compound	symmetry	system	theory	remark	calculated smallest direct gap [eV]
GaAlSe₂	Cm, #8	at the lattice parameters of AlGaTe₂	DD-PBE0	-	2.081
TiCsO₆Cl	P312, #149	-	HSE	-	3.032
RbAgTiF6	P312	on the lattice of KAgTiF6	HSE	-	4.844
Al₅InN₄As₂	R3, #146	-	HSE	-	2.361
MgBaO₂	P4/nmm, #129	-	PBEsol+D3(BJ)	-	2.963
GeSnO4	Cc	-	DD-r2SCANH	-	6.751
Si₄S₇O	P1, #1	-	GGA-PBEsol	-	2.809
magnesium carbodiimide	R-3m, #166	+1% equibiaxial strain in (11-20)	HSE	-	5.910
MgB₂GeN₄	I-42m, #121	-	WC	-	3.118
AgAuCl₆	R-3, #148	-0.5% equibiaxial strain in (0001)	DD-PBE0	doubtful: the step to a band edge, which was taken from another method's bands, may not hold here	1.348
BiAlBa₂O₆	Fm-3m, #225	-	HSE	-	1.386
Zn₂SSe	P3m1, #156	-0.5% equibiaxial strain in (0001)	DD-RSH-CAM	-	3.140